DFT results

According to r²SCAN, Mg$_8$Fe$_2$O$_{11}$ [C222, #21] has a mass density of 3.93 g/cm³, an energy above the convex hull of competing phases of 40 meV atom⁻¹ and a cohesive energy of 5.22 eV per atom.